DFT results

| Formula | Space group | Case | Method | Remark | Result |
|---|---|---|---|---|---|
| GdCoOsSi2 | I-4m2, tetragonal | 189Os Mössbauer resonance | DFT (r2SCAN) | - | Os Mössbauer quadrupole coupling constant e²qQ 3.47 mm/s; Vzz at the Os nucleus 4.88 ×10²¹ V/m²; ηQ(Os) 0.01 |
| Ag2ZnZr2F14 | C2/m, monoclinic | - | DFT (r2SCAN) | - | hole effective mass at 18° from [101] 34 m₀ |
| Fr3BiF7 | Cm, monoclinic | - | hybrid DFT (HSE06) | - | calculated min. direct gap 1.47 eV; calculated E_gap with SO coupling 1.31 eV |
| SrAu2Al2 | I4/mmm, tetragonal | 197Au Mössbauer resonance | DFT (r2SCAN) | - | Mössbauer quadrupole splitting of gold 0.10 mm/s; Vzz at the Au nucleus 0.92 ×10²¹ V/m²; ηQ(Au) 0.00 |
| Bi5Nb3O15 | Pnc2, orthorhombic | - | r²SCAN+SOC | The holes are so heavy that they may hop rather than move in bands, which the calculation assumes | intrinsic Saa(900 K) 1031 μV/K; Seebeck tensor component Scc at 900 K without doping -895 μV/K |
| CuAlS2 | P-4m2 | Gd on Cu's site, in the growth that favours it most | r²SCAN with HSE06 band edges | - | ΔEf(q = +2) with the Fermi energy at the VBM 0.77 eV |
| Na2Li2B2O5 | Cmcm | at 300 K | DFT (r2SCAN) | - | lattice thermal conductivity κL for 100 nm grains 2.9 W/mK; lattice thermal diffusivity αL 1.1 mm²/s; anharmonic phonon line width in % of frequency (heat-capacity-weighted average) 4.2 |
| SrTc2O8 | R-3, rhombohedral | T/K = 300 | DFT (r2SCAN) | - | lattice thermal conductivity along the a axis 1.5 W/mK; b-axis lattice thermal conductivity 1.5 W/mK; κL along c 1.4 W/mK |